DFT results

At the ωB97M-V//ωB97X-D3(BJ) level, gaseous YMe(OH) (name: hydroxo(methyl)yttrium) (remark: not checked against measurements) shows an adiabatic ionization energy of 5.62 eV.
According to B2GP-PLYP-D3(BJ)//ωB97X-D3(BJ), gaseous Zn(CH2Ph)Cl (name: (benzyl)chlorozinc) (remark: not checked against measurements) has an adiabatic ionization energy of 8.24 eV, an adiabatic electron affinity of 0.52 eV and an anion vertical detachment energy of 1.55 eV.
According to B2GP-PLYP-D3(BJ)//ωB97X-D3(BJ), gaseous TiCl3I (name: trichloroiodotitanium) (remark: not checked against measurements) has an adiabatic ionization energy of 9.74 eV and an adiabatic electron affinity of 2.66 eV.
According to CCSD(T)//ωB97X-D3(BJ), gaseous ZnEtF (name: ethylfluorozinc) (remark: not checked against measurements) has an adiabatic ionization energy of 9.87 eV.
According to ωB97M-V//ωB97X-D3(BJ), gaseous TiCl3(OSiH3) (name: trichloro(siloxo)titanium) (remark: not checked against measurements; the ion is at best metastable) has an adiabatic ionization energy of 10.83 eV.
At the PBE0-D3(BJ)//ωB97X-D3(BJ) level, gaseous Ru(iPrCp) (name: (isopropylcyclopentadienyl)ruthenium) (remark: not checked against measurements) shows an adiabatic ionization energy of 5.47 eV and a vertical electron affinity of 0.47 eV.
According to ωB97M-V//ωB97X-D3(BJ), gaseous SFBr (name: bromofluorosulfur) has an adiabatic ionization energy of 9.48 eV.
According to r2SCAN-D4//ωB97X-D3(BJ), gaseous Ni(OMe)2 (name: dimethoxonickel) (remark: not checked against measurements; a ground state's spin is unsure) has an adiabatic ionization energy of 8.58 eV.
According to B2GP-PLYP-D3(BJ)//ωB97X-D3(BJ), gaseous RhCl2(NH2) (name: amidodichlororhodium) (remark: not checked against measurements; a ground state's spin is unsure) has an adiabatic ionization energy of 9.05 eV, a vertical electron affinity of 1.92 eV and an adiabatic electron affinity of 2.83 eV.
According to ωB97M-V//ωB97X-D3(BJ), gaseous SMe (name: methanethiyl radical) has an adiabatic ionization energy of 9.20 eV and an adiabatic electron affinity of 1.80 eV.
At the r2SCAN-D4//ωB97X-D3(BJ) level, gaseous GaCl2(NC4H8) (name: dichloro(pyrrolidino)gallium) (remark: not checked against measurements) shows an adiabatic ionization energy of 7.81 eV, an adiabatic electron affinity of 1.34 eV and an anion vertical detachment energy of 2.32 eV.
According to ωB97M-V//ωB97X-D3(BJ), gaseous MoCl(NEt2) (name: chloro(diethylamido)molybdenum) (remark: not checked against measurements) has an adiabatic ionization energy (the cation is rearranged) of 6.61 eV.
At the CCSD(T)//ωB97X-D3(BJ) level, gaseous GaH2(NHMe) (name: dihydrido(methylamido)gallium) (remark: not checked against measurements) shows an adiabatic ionization energy of 8.51 eV.
According to CCSD(T)//ωB97X-D3(BJ), gaseous RuMeCl (name: chloro(methyl)ruthenium) (remark: not checked against measurements; a ground state's spin is unsure) has an adiabatic ionization energy of 8.21 eV, a vertical electron affinity of 2.05 eV and an adiabatic electron affinity of 2.15 eV.
At the CCSD(T)//ωB97X-D3(BJ) level, gaseous Co(OMe) (name: methoxocobalt) (remark: not checked against measurements; a ground state's spin is unsure) shows an adiabatic ionization energy of 7.58 eV, a vertical electron affinity of 1.25 eV and an adiabatic electron affinity of 1.30 eV.
At the B2GP-PLYP-D3(BJ)//ωB97X-D3(BJ) level, gaseous AlCl3(C2H4) (name: trichloro(ethylene)aluminium) (remark: not checked against measurements; DFT may falsely share the charge between the ion's pieces) shows an adiabatic ionization energy (the cation is in loosely held pieces) of 10.09 eV.